DFT (r2SCAN) run on tetragonal Zn2TiO4, +1.5% biaxial strain in the (001) plane finished: strain energy = 2.803 meV/atom, half-trace of the in-plane stress tensor (compression negative) = 2.791 GPa
PET-OMAD-S (machine-learned potential) run on Sn5C3Ge2 [P3m1, #156], +3.38% shear strain between [1-100] and [11-20] finished: strain energy = 2.396 meV/atom, stress in shear = 1.120 GPa
MACE-MPA-0+D3(BJ) (machine-learned potential) run on ZnSc4As4S [R3m], -1% uniaxial strain along [11-20] finished: strain energy = -0.079 meV/atom, uniaxial stress (tension positive) = -0.093 GPa
MACE-MPA-0 (machine-learned potential) run on Ta2W3 [R-3m, #166], -4.5% uniaxial strain along [0001] finished: strain energy = 33.58 meV/atom, uniaxial stress (tension positive) = -15.10 GPa
DFT (PBEsol) run on Ti3Te4 [R-3, #148], +2% biaxial strain in the (0001) plane, other dimensions held finished: strain energy = 4.107 meV/atom, half-trace of the in-plane stress tensor (compression negative) = 1.173 GPa
GFN1-xTB (tight binding) run on B1 InP, +2.4% uniaxial strain along [110] finished: strain energy = 2.636 meV/atom, uniaxial stress (tension positive) = 1.802 GPa
Stillinger-Weber (force field) run on Cd5ZnS2Te4 [Cm, #8], +3% biaxial strain in the (001) plane, other dimensions held finished: strain energy = 19.31 meV/atom, half-trace of the in-plane stress tensor (compression negative) = 3.304 GPa
DFT (PBEsol) run on Y6ScInN8 [C2/m, #12], -1% biaxial strain in the (001) plane finished: strain energy = 3.424 meV/atom, half-trace of the in-plane stress tensor (compression negative) = -3.923 GPa
MACE-MPA-0 (machine-learned potential) run on B2PAs [R3m], +2.4% biaxial strain in the (10-10) plane, other dimensions held finished: strain energy = 17.76 meV/atom, half-trace of the in-plane stress tensor (compression negative) = 8.604 GPa
DFT (PBEsol) run on BaCF [C2/m, #12], +3% shear strain between [100] and [010] finished: strain energy = 1.336 meV/atom, stress in shear = 0.652 GPa
DFT (PBEsol) run on Ba5AuZn4 [P4/mmm, #123], +1.5% uniaxial strain along [100] (remark: doubtful) finished: strain energy = 0.816 meV/atom
MACE-MPA-0 (machine-learned potential) run on V2Pt3 [Immm], -1.5% biaxial strain in the (100) plane finished: strain energy = 9.354 meV/atom, half-trace of the in-plane stress tensor (compression negative) = -6.890 GPa
PET-OMAD-S+D3(BJ) (machine-learned potential) run on Al2Se3 [Pna2_1, #33], +1.6% uniaxial strain along [100] finished: strain energy = 1.558 meV/atom, uniaxial stress (tension positive) = 1.489 GPa
CHGNet 0.3.0 (machine-learned potential) run on ZrNi2Si2 [I4/mmm, #139], +1% biaxial strain in the (001) plane finished: strain energy = 1.410 meV/atom, half-trace of the in-plane stress tensor (compression negative) = 1.633 GPa
DFT (r2SCAN) run on Li2PtH6 [Fm-3m, #225], -2% uniaxial strain along [110] finished: strain energy = 0.644 meV/atom, uniaxial stress (tension positive) = -1.394 GPa
rev-vdW-DF2 run on InGa7Te2Se6 [P3m1, #156], +0.8% biaxial strain in the (0001) plane finished: strain energy = 0.860 meV/atom, half-trace of the in-plane stress tensor (compression negative) = 0.718 GPa